DFT results

Br4 Cd2 Cl4 K1 Rb3 (Amm2); r2SCAN; m_e* 0.46 mₑ
MgPt2Ni (I4/mmm); EAM (force field) (remark: doubtful: it relaxed to a cell whose proportions differ from the given one's by over 8%); C44 64.33 GPa; Poisson's ratio (Voigt–Reuss–Hill average) 0.389; longitudinal wave velocity of the polycrystalline aggregate 4.306 km s⁻¹; transverse acoustic velocity v_T in polycrystalline form 1.837 km s⁻¹; Θ_D (elastic) 251.4 K
TiNbCo2Al10 (I4/mmm); HSE06 (remark: doubtful: it includes the strain energy of another functional's geometry); ΔH_f -0.39 eV atom⁻¹
UNI (P4/nmm), sheet, 2 layers; HISS (remark: doubtful); conduction band minimum below the vacuum level 3.35 eV
Co1 Rh1 Ru1 (P3m1), Mn_Rh, sublattice concentration 1/9; PBEsol; energy of substitution -0.01 eV
Fe1 I1 O6 Sr1 (P312), (11-20) slab, 10.4 Å thick; r²SCAN+rVV10 (remark: not the ground state); total magnetic moment per atom 0.44 Bohr magnetons per atom
Al1 Ca1 H1 Si1 (P3m1), (11-20) slab, 10.3 Å thick; PBEsol; conduction band minimum below the vacuum level 3.92 eV
As1 Ga6 In2 N7 (P3m1); r2SCAN; lattice parameter a 3.363 Å; c lattice constant 22.30 Å
Al1 In2 N8 Sc5 (C222), neutral Al_In, 48 atoms per supercell, pure elements as reference; LDA (remark: doubtful: it includes the strain energy of another functional's geometry); E_f -2.72 eV
GaAlNAs (Cm), Pb substituting for Ga (next to 3 N), 1 in 9; r2SCAN; energy of substitution 1.88 eV
Bi1 La2 Rh2 (P4/mbm); PBEsol; softest optical mode frequency at q = 0 (negative if unstable) 45.69 1/cm
Cd1 Cu2 Ge1 S1 Se3 (Cm); PBEsol (remark: doubtful: the gap is so narrow that the bands may be crossed or inverted); calculated energy gap 0.02 eV